Calculations on an O vacancy with added N near the interface of amorphous Al₂O₃ on β-Ga₂O₃(2̄01) (1.1 Å into the amorphous Al2O3 from interface 1) with hybrid DFT (HSE06) (remark: one site in one model) yield a net magnetic moment (spin only) in charge state +2 of 1 μB, a shortest bond distance from the N atom, to a neighbouring O, charge state +2 of 1.340 Å, an IAO partial charge on N (charge state +2) of -0.37 e and a peak single-atom spin from Hirshfeld population analysis, on N, in the +2 charge state of 0.57 μB.

Calculations on Ca replacing Si in 4H-SiC (4H polytype, charge -1, spin 1/2, on the quasi-cubic site of Si, about Cs symmetry, nucleus: C with 3 Si at 1.80 to 1.81 Å and 1 Ca at 2.23 Å, 3.76 Å from the atom with the most spin, mean of 2 alike) with hybrid DFT (HSE06) yield a principal ¹³C hyperfine coupling constant of smallest magnitude of -0.60 MHz, a principal ¹³C hyperfine coupling constant of intermediate magnitude of -0.90 MHz, a largest-magnitude principal value of the ¹³C hyperfine tensor of 10.7 MHz and a core-polarization correction to the ¹³C Fermi-contact hyperfine coupling of -4.23 MHz.

With LC-ωPBE-D3(BJ)/SMD//B3LYP-D4, we obtain for the attack of the HO₂⁻ anion on the Si-N bond of the silicon nitride model cluster Si(NH₂)₂(OH)-NH₂ in aqueous solution, cleaving it with the O-O bond of the anion preserved (3 further explicit waters, etchant at 1 mol/L, an alternative to the lowest path found, associative path) (remark: this method missed its lab check; ωB97M-V's Si-N barriers are far below those from measured etch rates) a Δ‡G at 25 °C (greatest increase from the reactants or any preceding local minimum) of 40.6 kJ mol⁻¹.

Calculations on the P-on-S substitutional defect in suspended monolayer 2H-WS₂ subjected to 4% equibiaxial tension with hybrid DFT (HSE06) yield a most stable charge state for EF at midgap of -1 e, a largest stable q (signed) of 0.00 e and a most negative stable charge state of -1 e.

Calculations on Tc replacing In in cubic In₂O₃ (charge +2, spin 1, on the In site with 6 O at a mean 2.19 Å, about C2 symmetry, nucleus: In with 6 O at 2.10 to 2.37 Å, 3.41 Å from the atom with the most spin, mean of 2 alike) with DD-PBE0 on HSE06 geometries (remark: the isotropic part lacks core polarization) yield a ¹¹⁵In isotropic hyperfine constant of 40.7 MHz and a ¹¹⁵In anisotropic HF coupling A_aniso (A∥ = A_iso + 2A_aniso) of 1.50 MHz.

With G0W0@ωB97X-D3(BJ)//ωB97X-D3(BJ), we obtain for gaseous AuMe2(PMe3) (name: dimethyl(trimethylphosphine)gold) (remark: not checked against measurements) a binding energy of occupied level 1 counted down from the HOMO, degenerate levels counted once of 6.2 eV, a binding energy of occupied level 2 counted down from the HOMO, degenerate levels counted once of 8.3 eV, a binding energy of occupied level 3 counted down from the HOMO, degenerate levels counted once of 8.6 eV, a binding energy of occupied level 4 counted down from the HOMO, degenerate levels counted once of 9.5 eV, a binding energy of occupied level 5 counted down from the HOMO, degenerate levels counted once of 9.8 eV and a binding energy of occupied level 6 counted down from the HOMO, degenerate levels counted once of 10.2 eV.

Calculations on a defect pair of a substitutional Zn impurity and an interstitial F atom in c-Si (in its lowest form at each charge) with hybrid DFT (HSE06) (remark: the spin is unsure) yield a transition level ε(+1/0) measured from the VBM of 0.06 eV, a pressure coefficient of ε(+1/0) − EV of -5 meV/GPa and a linear pressure coefficient of E_CBM − ε(+1/0) of -13 meV/GPa.

With ωB97M-V/SMD//B3LYP-D4, we obtain for the intermediate in the aqueous oxidation of the Si-H bond of Si(OH)3-H by H2O2 with F⁻ (3 further explicit waters, etchant at 1 mol/L, its parts already together, multistep oxidation; at this point: adduct) a WBI(Si–H_leaving) of 0.79, an IAO partial charge of the central Si of 1.62 e and an IAO charge on the leaving H of -0.25 e.

With ωB97M-V//r²SCAN+rVV10 with a CCSD(T) cluster correction, we obtain for the etch step (*O)SiF3 + HCl(g) + H2O(g) → *OH + H2O(g) + SiClF3(g) (HCl breaking the last Si-O back bond, with H2O as the proton's relay; once the site has reacted with 2 HF) on OH-terminated a-SiO₂, 4.1 OH/nm² (at a site where one Si atom starts bonded to F at 1.56, F at 1.57, F at 1.57, O at 1.60 Å, 1.45 nm² cell) (remark: not checked against measurements; a proton is already shared or passed in the adsorbed state; one patch of a glass that a learned potential made; one site of one small amorphous model; the surface is metastable, as it has a lower form) an E_ads of both molecules together before reaction (negative if bound) of -0.80 eV.

With r²SCAN with HSE06 band edges, we obtain for an interstitial Li atom in rhombohedral AlLaO₃ [#167] (in the growth that favours it most, with chemical potentials relative to the elements of -0.21 eV for Li) (remark: a lower state may be missing; not checked against measurements) an E_f(q = +1, EF = E_VBM) of -1.11 eV and a defect formation enthalpy with the Fermi energy at midgap of 1.55 eV.

With B3LYP-D4/C-PCM, we obtain for the first transition state in the aqueous cleavage of the Si-Si bond of Si(OH)3-SiH2SiH3 (a cluster model of silicon) by F⁻ (3 further explicit waters, etchant at 1 mol/L, associative path; at this point: Si-F forms) a Si(central)–Si(leaving) bond length of 2.336 Å, a modulus of the imaginary frequency ωi of 132 cm⁻¹, a silicon–fluorine separation along the forming bond of 2.204 Å and an angle of the bond being formed to the leaving-group bond of 76 °.

With DFT (r2SCAN), we obtain for Pt migration by the vacancy mechanism in Ni2Al3 [P-3m1] (on Al's site, paired with a vacancy of Al, rich limits set by the pure elements or spontaneous vacancies, ignoring other compounds) (remark: this method missed its lab check; an upper bound; diffusion in real samples may be far faster) a Ni-rich activation energy for diffusion via equilibrium vacancies of 3.19 eV and an Al-rich activation energy for diffusion via equilibrium vacancies of 4.26 eV.

Calculations on an In atom (with a share of the trapped electrons; neighbours O at 2.11, 2.18 and 2.21 Å; nearest metal Ga at 2.63 Å; 3.56 Å from the defect) at interstitial H (charge -1; as a hydroxyl; nearest metals Zn at 2.3 Å, Zn at 2.4 Å, Ga at 2.5 Å, Ga at 2.6 Å and Zn at 2.7 Å) in amorphous multicomponent oxide with In, Ga and Zn cations in a mole ratio of 2:3:1 with DFT (r2SCAN) (remark: not checked against measurements; a learned potential made the glass; metals trap two of the electrons, and in HSE06 such forms are almost never as stable as charge +1; without the cell's charged background, about 0.2 eV higher per unit of positive charge; with the core hole its sign may differ) yield an initial-state In 1s binding energy relative to the average for indium in the defect-free film of 0.17 eV and an initial-state contribution to the In 1s binding energy shift, referenced to the same atom with no defect present of 0.24 eV.

Calculations on N2H4 adsorbed on hydroxylated β-Ga2O3(010), with 5.8 terminal OH and 5.8 bridging OH per nm² (coverage 0.73 per nm², intact) with rev-vdW-DF2//r²SCAN+rVV10 (remark: not checked against measurements) yield an energy of adsorption, negative when adsorption is favorable of -1.36 eV.

Calculations on a Ga vacancy near the interface of SiO2 on the polar faces of GaN (6.0 Å into the GaN from interface 1, the Ga face, (0001), of GaN against SiO2, at a site bonded to 4 N) with TASK (remark: one site in one model; one charge is only metastable; the defect moves or rebonds away from this site; not converged with the cell's size; an unsure charge correction; the same calculation in HSE06 missed its lab check) yield a defect transition level (+4/+3) above EV of GaN of -0.26 eV.

Calculations on a defect pair of As replacing Ge and a Ge vacancy defect in rutile GeO₂ (charge -2, spin 1/2, about C1 symmetry, nucleus: O with 3 Ge at 1.87 to 1.91 Å, 2.67 Å from the atom with the most spin) with hybrid DFT (HSE06) yield a ¹⁷O A_iso of -3.40 MHz, a ¹⁷O anisotropic hfi parameter (A∥ − a)/2 of -3.35 MHz, a ¹⁷O CQ of 7.65 MHz, an EFG asymmetry (Vxx − Vyy)/Vzz of 0.13, a spin density integrated over the atom's Voronoi cell of 0.016 electrons and a s-projected spin magnetization within the atom's PAW sphere of 0.001 electrons.

With r²SCAN+rVV10, we obtain for the band of the rock of NH2 bonded to Si (the 2nd highest in wavenumber of 3 such; one mode per cell) at the reacting site after the step N-H* + Hf(NEtMe)4 → N-Hf(NEtMe)3* + HNEtMe on β-Si₃N₄(0001) with 6.0 NH₂/nm² and 6.0 NH/nm² (1.5 nm² cell) (remark: the product may have lower forms) an assigned motion's contribution to the vibrational band of 74 %.

Calculations on an S atom (in F2S; bonded to 2 F, and to Ni of the surface) of reacted SF4 (split into F2S (on Ni) and 2 × F (on Si)) on clean (010)-oriented NiSi surface (Pnma convention, b shorter than a and c) (coverage 0.89 per nm²) with r²SCAN+rVV10 (remark: the thin slab distorts; the surface is metastable, as it has a lower form; other products may be lower) yield a shortest S–F bond length of 1.62 Å, a max. S-F bond distance of 1.63 Å, a d(S–Ni_surf) of 2.10 Å and a Δz above the uppermost heavy atom of the adsorbate-free surface of 1.9 Å.

Calculations on the reaction Ir(C2H4)2(Cp)* → Ir(C2H4)(Cp)* + C2H4* on Ir(111) precovered with 1.9 (Cp) per nm² (1.61 nm² cell) with rev-vdW-DF2 (remark: this method missed its lab check on clean surfaces' barriers; the layer has a lower arrangement that the search missed; the barrier may be too high, as the path starts above the reactants' lowest state; it binds differently on the clean surface; the clean surface's value is doubtful) yield a TS energy shift, covered minus clean surface, gas-referenced of 0.23 eV.

Calculations on anatase TiO2 with 1 Zn for Ti and 2 interstitial H in 16 formula units (lowest arrangement found, stress-free, space group P1, the ideal anatase cell's axes a ≤ b) with PBEsol on r²SCAN+rVV10 geometries (remark: this method missed its lab check) yield a clamped-ion permittivity ε∞,a of 6.59, an electronic dielectric constant ε∞ along b of 6.62 and an optical permittivity ε∞ along c of 5.93.

With PBEsol ΔSCF on r²SCAN+rVV10 geometries, we obtain for a Cl atom (in Cl5Si2; bonded to Si; one of 5 alike) of the adsorbed product of the step O-H* + Si2Cl6 → O-Si(SiCl3)Cl2* + HCl (SiCl3 = trichlorosilyl) on germanium (100) surface (2×1) whose dimers each carry one hydrogen atom and one OH group, with all the groups on the same side of the row (coverage 0.78 per nm²) (remark: not checked against measurements; the product may have lower forms) an EB(Cl 2p3/2) − EB(Cl 2p3/2, Cl bonded to Si in Si₂Cl₆ gas) of -1.19 eV.

Calculations on the band of the symmetric Hf-N stretch of NH bonded to two Hf and Mo (mixed with the antisymmetric Hf-O stretch of O bonded to two Hf and Mo; one mode per cell) at the reacting site after the step N-H* + MoO2Cl2 → N-MoO2Cl* + HCl on aminated monoclinic HfO₂(001) with 3.8 bridging NH₂ and 3.8 bridging OH per nm² (1.1 nm² cell) with r²SCAN+rVV10 (remark: such values missed their lab check in r2SCAN+rVV10; the product may have lower forms; less sure, as it couples to atoms that were held) yield a harm. freq. of 498 cm⁻¹.

Calculations on Ir on Zr's site in monoclinic ZrO2 [P21/c] (charge 0, spin 1/2, about C1 symmetry, nucleus: O with 1 Ir at 2.12 Å and 3 Zr at 2.18 to 2.41 Å, 2.12 Å from the atom with the most spin) with PBEsol on HSE06 geometries yield a ¹⁷O A_iso of -4.17 MHz, a ¹⁷O anisotropic hfi parameter (A∥ − a)/2 of -4.54 MHz, a ¹⁷O CQ of -4.09 MHz and a spin density integrated over the atom's Voronoi cell of 0.028 electrons.

With B3LYP-D4/C-PCM with no outer waters, we obtain for the water-solvated [Zn(CH₂N₅)(OH)(H₂O)₃] complex (distorted trigonal bipyramidal, singlet, ligand bound by 1 ring N; ligand, in any protonation state: 5-aminotetrazolate) a harmonic wavenumber of the highest-frequency mode of 3830 cm⁻¹.